Calculated properties

Compound, Case, Method, Remark, "Solution energy E_sol referenced to h-La2O3, H2O and m-HfO2 [eV per La]", ΔE_vac(doped) − ΔE_vac(undoped) with ΔE_vac taken as dopant-side face minus far face [eV]
freestanding (001)-oriented antipolar Pbca HfO2 thin film with a thickness of 6 cation layers, "hkl with respect to a = 10.0 Å, b = 5.2 Å, c = 5.0 Å, bare surfaces, 1 La on Hf sites and 1 interstitial H per 52 Å² supercell, dopants in the first cation layer", r2SCAN on r2SCAN+rVV10 geometries, not checked against measurements, -2.300, -1.39